First-principles data

Formula & Case & Theory & Remark & Molecular adsorption energy (negative if bound) [eV] \\
\hline
methyl-terminated amorphous SiO2 with residual OH (2.8 Si-CH3 and 1.4 OH per nm²), a model of SiOCH & RuO4 adsorbed on a full inhibitor layer of pivalic acid (bound by tBuCOOH + OH* → C5H9O2* + H2O; 0.7 per nm²), surface cell area 1.45 nm² & optB88-vdW//r²SCAN+rVV10 & not checked against measurements; one patch of a glass that a learned potential made; the slab may have a lower form & -0.71 \\